Calculated properties

Compound & Symmetry & Method & Remark & Energy of mixing from TiSn3S4Te4 and TiSn3S4Se4 in the R3m structure [meV/atom] \\
\hline
TiSn3S4TeSe3 & R3m & PBE+rVV10L & doubtful: it includes the strain energy of another functional's geometry & -0.628 \\